LAK gives Y3AlO6 [R-3] (remark: doubtful) a harmonic mean of the directional hole effective masses of 2.195 m_e.